Within DFT-PBEsol, Ag2MgSiSeTe3 (Cm, monoclinic) is found to have a mh* (harmonic average over directions) of 0.222 m_0, a shear modulus (VRH average) of 14.01 GPa, a VRH Young's modulus of 38.29 GPa, a Poisson's ratio (Hill) of 0.367 and a polycrystalline longitudinal sound velocity of 3.563 km/s.
Within DFT-PBEsol, B-Ta2O5 (ε_[100] = -4.5%, uniaxial) (remark: doubtful) is found to have a mh* (harmonic average over directions) of 5.564 m_0.
Within WC, SrLa2SnO6 (R-3, rhombohedral) (in the CaLa2SnO6 lattice) is found to have a mh* (harmonic average over directions) of 1.127 m_0.
ordered K0.25Rb0.75LiTe (I4mm, tetragonal) ((001) plane strained biaxially by -1.5%) was studied in DFT-HSE06 (remark: doubtful), where its mh* (harmonic average over directions) equals 0.758 m_0.
Within vdW-DF3-opt2, C6H14N2O10 (P-1, triclinic) (remark: doubtful) is found to have a mh* (harmonic average over directions) of 2.829 m_0.
Within r2SCAN+rVV10+SOC, C4H10F4PbS2 (P21/c, monoclinic) (remark: doubtful) is found to have a mh* (harmonic average over directions) of 7.948 m_0.
Within DFT-r2SCAN, ZrRuFeGe (F-43m, cubic) is found to have a mh* (harmonic average over directions) of 0.206 m_0 and a median energy of optical transitions of 2.529 eV.
BeTiIrGa (F-43m) was studied in DFT-PBEsol, where its mh* (harmonic average over directions) equals 0.544 m_0.
ordered Si0.5Ge0.5S2 (I-4, tetragonal) was studied in DFT (LDA), where its mh* (harmonic average over directions) equals 1.182 m_0.
C22H32Se4 (P-1, triclinic) was studied in r2SCAN+D3(BJ), where its mh* (harmonic average over directions) equals 1.587 m_0, its shear modulus (VRH average) equals 4.36 GPa, its VRH Young's modulus equals 11.56 GPa and its Poisson's ratio (Hill) equals 0.326.
RbZn2Br5 (C2, monoclinic) (in the RbZn2I5 lattice) was studied in DFT-HSE06 (remark: doubtful), where its mh* (harmonic average over directions) equals 2.755 m_0.
anti-Ruddlesden–Popper Ca4As2O (I4/mmm, tetragonal) was studied in DFT-PBEsol, where its mh* (harmonic average over directions) equals 0.429 m_0.
Within GLLB-SC, InS (Pnnm, orthorhombic) (+1.5% strain along the [001] axis, no transverse cell relaxation) (remark: doubtful: a control may not isolate what it is meant to, or may not be quite as described) is found to have a mh* (harmonic average over directions) of 0.779 m_0.
Within BEEF-vdW, C6H8Cl2N2Pd (P2/c, monoclinic) ((010) plane strained biaxially by +1%) is found to have a mh* (harmonic average over directions) of 1.224 m_0.
Within DFT-r2SCAN, C2H6N10S2 (P-1, triclinic) is found to have a mh* (harmonic average over directions) of 1.542 m_0.
Tl2HCl (P4/mmm, tetragonal) was studied in DFT-PBEsol (remark: doubtful: the gap is so narrow that the bands may be inverted), where its mh* (harmonic average over directions) equals 0.286 m_0.
C26H18Se2 (P-1, triclinic) (at a pressure of 2 GPa) was studied in rVV10 (remark: doubtful: two programs disagree under rVV10), where its mh* (harmonic average over directions) equals 3.173 m_0.
Ca3Se2S (Pm) was studied in DFT-r2SCAN, where its mh* (harmonic average over directions) equals 0.563 m_0.
Within DFT-r2SCAN, As2TeO6 (Aea2, orthorhombic) is found to have a mh* (harmonic average over directions) of 2.611 m_0 and a median energy of optical transitions of 8.051 eV.
Within SCAN, ordered Ga0.5Al0.5P0.25As0.75 (P3m1, trigonal) is found to have a mh* (harmonic average over directions) of 0.218 m_0.
Na2ZnSnSe4 (I-42m, tetragonal) was studied in WC, where its mh* (harmonic average over directions) equals 0.574 m_0.
ordered In0.4Al0.6N (C2/m, monoclinic) (under biaxial strain of +2% in the (001) plane, other dimensions fixed) was studied in DFT-PBEsol, where its mh* (harmonic average over directions) equals 0.584 m_0, its E_strain equals 12.07 meV per atom and its ⟨σ∥⟩ (tension positive) equals 9.359 GPa.
C10H10O4Se2 (P-1, triclinic) was studied in rVV10, where its mh* (harmonic average over directions) equals 1.368 m_0.
Within DFT-r2SCAN, In6AlAs2P5 (Cm) is found to have a mh* (harmonic average over directions) of 0.178 m_0.
Within DFT-PBEsol, BeHg3S4 (P-43m, cubic) is found to have a mh* (harmonic average over directions) of 0.866 m_0, a shear modulus (VRH average) of 22.95 GPa, a VRH Young's modulus of 61.87 GPa, an elastic stiffness coefficient c11 of 86.24 GPa and an elastic stiffness coefficient c12 of 58.69 GPa.
Within DFT (LDA), NiAs-type MgTe is found to have a mh* (harmonic average over directions) of 0.280 m_0.
ordered Mg0.4Zn0.6S (Imm2, orthorhombic) (ε_[010] = +1%, uniaxial) was studied in DFT-PBEsol, where its mh* (harmonic average over directions) equals 0.479 m_0, its E_strain equals 0.417 meV per atom and its uniaxial stress σ (positive in tension) equals 0.687 GPa.
Within PBEsol+D3(BJ), SnF4 (C2/c, monoclinic) is found to have a mh* (harmonic average over directions) of 1.473 m_0.
CdGeTeO6 (P312, trigonal) was studied in TASK, where its mh* (harmonic average over directions) equals 1.212 m_0.
Within DFT-r2SCAN, SrTiN2O8 (C2/c) (-3.6% biaxial strain in the (100) plane) (remark: doubtful) is found to have a mh* (harmonic average over directions) of 1.541 m_0.
ordered HfMo0.5W0.5O5 (Pm, monoclinic) ((001) plane strained biaxially by +1%) was studied in DFT-PBEsol (remark: doubtful), where its mh* (harmonic average over directions) equals 2.568 m_0.
CdCN2 (R-3m, rhombohedral) ((0001) plane strained biaxially by -2.4%) was studied in vdW-DF-cx (remark: doubtful), where its mh* (harmonic average over directions) equals 0.815 m_0.